crystal & symmetry & case & functional & remark & electron affinity [eV] & measured \\
\hline
SrS$_{3}$ (strontium trisulfide) & - & film, in (100) orientation,, about 13 Å thick, with Se for the outermost S & HSE06 & - & 3.7 & - \\
RbNaCdO$_{2}$ & - & film, in (001) orientation,, about 7 Å thick (on the ordered crystal's own axes), with Cs for the outermost Rb & PBEsol & - & 2.1 & - \\
NbS2H & - & Te substituting for S in a sheet, 1 in 18 & HSE06 & doubtful & 4.0 & - \\
Rb$_{2}$KRhF$_{6}$ & Fm$\bar{3}$m & (110) surface, 9.4 Å film & r2SCAN & - & 2.7 & - \\
Ag2HgGeTe4 & I-42m & (100) surface, 15.8 Å film & r2SCAN & - & 4.9 & - \\
BaLaNO & R3m & (11$\bar{2}$0) surface, 7.5 Å film & PBEsol & - & 1.2 & - \\
AgCuF$_{6}$ & R$\bar{3}$ & (10$\bar{1}$0) surface, 4.5 Å film & vdW-DF-C09 & - & 8.2 & - \\
InAs & P42/mnm & (001) surface, 6.5 Å film & PBEsol & - & 4.7 & InAs (phase not stated): electron affinity 4.9 eV (vacuum-cleaved surface) \\
orthorhombic BVO & - & (010) surface, 17.8 Å film & rMS-RPBEl & - & 4.5 & - \\
ordered W$_{0.5}$Mo$_{0.5}$S$_{2}$ & Cmm2 & two-dimensional crystal, 4 layers & HSEsol & - & 4.1 & - \\
CaIr$_{2}$O$_{6}$ & P$\bar{3}$1m & (11$\bar{2}$0) surface, 7.9 Å film & HSE06 & doubtful: this k-mesh is coarse for a metal & 5.4 & - \\
alpha-cristobalite SiO2 & P41212 & (001) surface, 7.0 Å film & HSE06 & - & 3.9 & SiO2 (amorphous): electron affinity 0.9 eV (300 K, approximate) \\